First-principles data

Within DFT-r2SCAN, Y(NH$_{3}$)Br$_{3}$ (space group P$\bar{1}$, #2) is found to have a r²SCAN bandgap excluding SOC of 4.28 eV.
Within r²SCAN+U, BaWF$_{7}$ (space group P2$_{1}$/c, #14) is found to have a J$_{s}$ of 0.084 T.
LiScNiSn (space group F$\bar{4}$3m, #216) was studied in DFT-r2SCAN, where its stiffness coefficient c$_{11}$ equals 170 GPa, its stiffness coefficient c$_{12}$ equals 63.1 GPa and its stiffness coefficient c$_{44}$ equals 86.5 GPa.
Within DFT-r2SCAN, Mg2AuGa2 (space group C2/m) is found to have a R at λ = 450 nm of 71 %, a R at λ = 550 nm of 67 %, a R at λ = 633 nm of 65 % and a R at λ = 650 nm of 65 %.
Within DFT-r2SCAN, YMgNi$_{4}$Sn$_{2}$ (space group R$\bar{3}$m, #166) is found to have a volume of 16.0 Å3/atom.
Within DFT-r2SCAN, Zr$_{2}$TaZn (space group Pmmm, #47) is found to have a real part ε$_{1}$ of the complex permittivity for 633 nm light of -4.9 and an absorptive part ε$_{2}$ of the complex permittivity for 633 nm light of 24.
Nb$_{6}$PtC$_{4}$ (space group Cmcm, #63) was studied in DFT-r2SCAN, where its interband part of Im ε(ω) at a photon energy of 0.5 eV equals 87, its interband part of Im ε(ω) at a photon energy of 0.75 eV equals 57, its interband part of Im ε(ω) at a photon energy of 1 eV equals 45, its interband part of Im ε(ω) at a photon energy of 1.25 eV equals 36, its interband part of Im ε(ω) at a photon energy of 1.5 eV equals 28 and its interband part of Im ε(ω) at a photon energy of 2 eV equals 20.
La2MgAg4Sn3 (space group P-4m2) was studied in DFT-r2SCAN, where its Ag–Sn nearest-neighbor distance equals 2.66 Å, its Mg–Ag nearest-neighbor distance equals 2.78 Å and its La–Sn nearest-neighbor distance equals 3.41 Å.
Fr2CrCl5·4H2O (space group C2/c) was studied in r²SCAN+U, where its depth of the opposite-spin VBM below the overall VBM equals 0.22 eV and its opposite-spin conduction band edge above the CBM equals 0.94 eV.
Within r²SCAN+rVV10, defect chalcopyrite cadmium indium telluride is found to have an in-plane (ab) hole effective mass of 0.50 mₑ and a c-axis hole effective mass of 0.60 mₑ.
Within DFT-r2SCAN, ZrIr2 (space group I41/amd) is found to have a principal EFG component V$_{zz}$ at the Zr site of -2.28 ×10²¹ V/m², a zirconium electric field gradient (EFG) asymmetry parameter of 0.05, an absolute value of the nuclear quadrupole coupling constant of zirconium of 9.69 MHz and a highest NQR transition frequency for Zr of 2.90 MHz.
Y$_{2}$Fe$_{3}$Rh$_{2}$B$_{4}$ (space group Fmmm, #69) was studied in DFT-r2SCAN, where its absolute value of the nuclear quadrupole coupling constant of boron equals 0.788 MHz and its highest NQR transition frequency for B equals 0.411 MHz.